First-principles data

With r2SCAN, we obtain for Y2BP7O22 in R3c a density of 2.77 g/cm³ and a cohesive energy of 5.80 eV/atom.
Calculations on BaCsF3 in R3c with r2SCAN yield a density of 4.37 g/cm³, an energy above competing phases of 60 meV/atom and a cohesive energy of 4.66 eV/atom.
With r2SCAN, we obtain for RhY3P in Cmcm a density of 5.33 g/cm³, an energy above competing phases of 149 meV/atom, a cohesive energy of 5.24 eV/atom and a states at Fermi level of 0.87 per eV per atom.
Calculations on skutterudite Ge3Ir2Se3 with r2SCAN+rVV10 yield a density of 8.82 g/cm³, an energy above competing phases of -76 meV/atom and a cohesive energy of 4.95 eV/atom. Experimentally, IrGe1.5Se1.5 (alloy, skutterudite-type) has a density of 8.89 g/cm³ (298 K, X-ray diffraction).
Calculations on Sn2Cs3Br9 in Pnma with r2SCAN+rVV10 yield a density of 4.48 g/cm³, an energy above competing phases of 19 meV/atom and a cohesive energy of 3.02 eV/atom.
Calculations on SnCd6Ta2C in R-3m with PBEsol yield a density of 10.10 g/cm³ and a states at Fermi level of 0.38 per eV per atom.
With r2SCAN+rVV10, we obtain for BiPbTe in P-3m1 a density of 8.30 g/cm³, a cohesive energy of 2.92 eV/atom and a states at Fermi level of 0.033 per eV per atom.
With r2SCAN, we obtain for HgBaGe in P-6m2 a density of 7.43 g/cm³, an energy above competing phases of 21 meV/atom, a cohesive energy of 2.73 eV/atom and a states at Fermi level of 0.31 per eV per atom.
With rev-vdW-DF2, we obtain for Sb2TeSe2 in Pm a density of 5.82 g/cm³.
Calculations on Sc3SnB in Pm-3m with r2SCAN yield a density of 4.37 g/cm³, an energy above competing phases of -11 meV/atom, a cohesive energy of 4.99 eV/atom and a states at Fermi level of 0.24 per eV per atom.
With optB88-vdW, we obtain for ThTe3 in Cmcm a density of 7.84 g/cm³ and a states at Fermi level of 0.33 per eV per atom. As measured, ThTe3 (monoclinic, P21/m) has a density of 7.44 g/cm³ (X-ray).
With r2SCAN+rVV10, we obtain for RhCuRb2Br6 in R-3 a density of 5.05 g/cm³, an energy above competing phases of 33 meV/atom and a cohesive energy of 3.13 eV/atom.
Calculations on Ra2PdZrO6 in R3m with r2SCAN yield a density of 8.08 g/cm³, an energy above competing phases of 1 meV/atom and a cohesive energy of 5.54 eV/atom.
With r2SCAN, we obtain for BiLaSe in I4/mmm a density of 7.92 g/cm³, a cohesive energy of 4.56 eV/atom and a states at Fermi level of 0.085 per eV per atom.
With r2SCAN+rVV10, we obtain for Ac4As3Br in Pm-3m a density of 7.79 g/cm³, an energy above competing phases of 53 meV/atom, a cohesive energy of 4.98 eV/atom and a states at Fermi level of 0.33 per eV per atom.
Calculations on Ni2CsSe2 in Cmmm with r2SCAN yield a density of 5.77 g/cm³, an energy above competing phases of 75 meV/atom, a cohesive energy of 3.64 eV/atom and a states at Fermi level of 0.55 per eV per atom.
With r2SCAN, we obtain for Ni2Po2F in R-3m a density of 9.91 g/cm³, an energy above competing phases of 208 meV/atom, a cohesive energy of 3.42 eV/atom and a states at Fermi level of 0.43 per eV per atom.
With r2SCAN, we obtain for Li2MgSiS4 in Pc a density of 1.99 g/cm³, an energy above competing phases of -8 meV/atom and a cohesive energy of 4.01 eV/atom.
With r2SCAN+rVV10, we obtain for Mo2SBr2 in Cmcm a density of 5.54 g/cm³, an energy above competing phases of -30 meV/atom and a cohesive energy of 4.43 eV/atom. When it is measured, the density is 5.656 g/cm³ (single crystal, 297 K, X-ray density, single-crystal XRD).
Calculations on GaTl2RbF6 in Fm-3m with r2SCAN yield a density of 6.20 g/cm³, an energy above competing phases of 38 meV/atom and a cohesive energy of 3.86 eV/atom.
With r2SCAN+rVV10, we obtain for PbK2Cl6 in P-31m a density of 2.92 g/cm³, an energy above competing phases of 94 meV/atom and a cohesive energy of 2.93 eV/atom.
Calculations on Ti2SnSb3 in Fmm2 with r2SCAN yield a density of 7.39 g/cm³, an energy above competing phases of 34 meV/atom, a cohesive energy of 3.74 eV/atom and a states at Fermi level of 0.58 per eV per atom.
Calculations on 1T-PdTe2 with r2SCAN yield a density of 7.99 g/cm³, an energy above competing phases of -54 meV/atom, a cohesive energy of 3.21 eV/atom and a states at Fermi level of 0.47 per eV per atom. In the lab, it shows a density of 8.29 g/cm³ (CdI2 type, polycrystal).
With r2SCAN+rVV10, we obtain for Ca4Mg3H14 in P-62m a density of 1.81 g/cm³, an energy above competing phases of 2 meV/atom and a cohesive energy of 2.76 eV/atom.
With r2SCAN, we obtain for TlLaTeO6 in P312 a density of 7.02 g/cm³, an energy above competing phases of 26 meV/atom and a cohesive energy of 4.63 eV/atom.
Calculations on In2SeS in C2 with r2SCAN+rVV10 yield a density of 5.89 g/cm³, an energy above competing phases of 26 meV/atom and a cohesive energy of 3.42 eV/atom.
Calculations on Ba3Li4Sb4 in Immm with r2SCAN yield a density of 4.81 g/cm³, an energy above competing phases of -8 meV/atom, a cohesive energy of 3.12 eV/atom and a states at Fermi level of 0.05 per eV per atom.
Calculations on ScNiO3 in R3 with r2SCAN+U yield a density of 4.92 g/cm³ and an energy above competing phases of 75 meV/atom.
Calculations on RhRbTe2 in R-3m with r2SCAN+rVV10 yield a density of 6.37 g/cm³, an energy above competing phases of 18 meV/atom and a cohesive energy of 3.63 eV/atom.
With r2SCAN, we obtain for Be8Cu7Co in Pm-3m a density of 6.32 g/cm³, an energy above competing phases of 3 meV/atom, a cohesive energy of 4.03 eV/atom and a states at Fermi level of 0.23 per eV per atom.
With r2SCAN+D4, we obtain for Zn3Te2I2 in P-4m2 a density of 5.22 g/cm³ and an energy above competing phases of 5 meV/atom.
With r2SCAN, we obtain for RbBiHf2O6 in R3 a density of 8.55 g/cm³, an energy above competing phases of 19 meV/atom and a cohesive energy of 6.13 eV/atom.